In2Al3GaAs4Sb2 (space group P1, no. 1); HSE06; atomic volume: 27 Å^3/atom
TaNbPt2Si2 (space group Pmn21); HSE06 (remark: doubtful: it includes the strain energy of another functional's geometry); formation energy per atom: -0.9 eV per atom
AgBi2F8 (space group C2/m), (110) surface, 3.5 Å film; GAM (remark: doubtful: it includes the strain energy of another functional's geometry); surface energy γ: 0.2 J/m2
B4PAs2Sb(010) surface (space group Cm, no. 8), 8.5 Å film; HSE06; calculated Eg: 1.2 eV
HgZn3S4 (space group Pm, no. 6); HSEsol; calculated maximum bandgap in the neighbourhood of the Fermi energy: 2.178 eV; calculated energy gap between occupied and unoccupied states: 2.178 eV
HfSn2S2Se4 (space group Cm); rev-vdW-DF2; atomic volume: 25 Å^3/atom
Bi2Sb2S3Se3 (space group Pmc2_1, no. 26), two-dimensional (2D) nanosheet, 2 layers; rev-vdW-DF2 (remark: doubtful); EA: 4.7 eV
La5Ag4Al (space group P4/mmm, no. 123); r2SCAN+SOC (remark: doubtful: it includes the strain energy of another functional's geometry); formation energy per atom: -0.3 eV per atom
MgPb3S2Se2 (space group R3m, no. 160); HISS+SOC; calculated Eg: 0.4 eV
Ti3Nb2Ru5(110) surface (space group P4/mmm, no. 123), 4.3 Å film; SOGGA; calculated Eg: 0.0 eV
Rh4Ni (space group I4/m, no. 87); PET-OMat-S (machine-learned potential); formation energy per atom: 0.0 eV per atom
SrMg6La5, (001)-oriented film, about 8 Å thick ({110} on the underlying cubic axes), with Lu for the outermost La; HSE06; calculated Eg: 0.0 eV
Mg2STe (space group R3m, no. 160); HSE06; calculated maximum bandgap in the neighbourhood of the Fermi energy: 2.328 eV; calculated energy gap between occupied and unoccupied states: 2.328 eV
ZrTiGe2Te2 (space group P4mm); PBEsol; calculated energy gap between occupied and unoccupied states: 0.000 eV
KNa2P, (110) film, about 8 Å thick (on the ordered crystal's own axes), with Ag for the outermost Na; HSE12; calculated Eg: 0.0 eV
MgIrO4 (space group Pnc2, no. 30), P_O (next to 2 Ir and 1 Mg), 1 in 16; SevenNet-l3i5 (machine-learned potential); substitutional energy: 0.9 eV
MnFe2Cd (space group P4/mmm, no. 123), Mo_Mn, 1 in 8; PBEsol (remark: doubtful); DOS within ~0.4 eV of EF: 1.076 states/eV per atom; spin polarization around the Fermi energy: -26.29 %; M_tot per cell: 58.92 Bohr magnetons; highest spin magnetic moment among all atomic sites: 3.225 Bohr magnetons
LaRuSn, (001) film, about 10 Å thick (on the ordered crystal's own axes), with Lu for the outermost La; HSE06; electron work function: 3.3 eV
CsNa2H2F(010) surface (space group Immm, no. 71), 4.6 Å film; PBEsol; EA: 0.7 eV
stannite-type Cu2ZnSiTe4, Hg_Zn, 1 in 4; r2SCAN; lattice constant a: 6.024 Å; lattice parameter c: 11.88 Å; average distance from the dopant site to its 4 nearest neighbors: 2.817 Å; relative change in mean atomic volume: 1.370 %
L1₁-ordered PtCu, Pb_Cu, 1 in 16; r2SCAN+rVV10; DOS within ~0.4 eV of EF: 0.470 states/eV per atom
Ba2PdCu3Sb4 (space group C222, no. 21), Sn_Sb (site 2 of 3), 1 in 12; HSEsol; DOS within ~0.4 eV of EF: 0.320 states/eV per atom
HfNiCuIn (space group P-3m1, no. 164), Hf_Cu^{0}, 32-atom cell; r2SCAN; average nearest-neighbor outward relaxation at the defect site: 0.079 Å; displacement d_max of the most displaced host atom: 0.218 Å
Sr6RhSb2 (space group P-62m, no. 189); r2SCAN; atomic volume: 35 Å^3/atom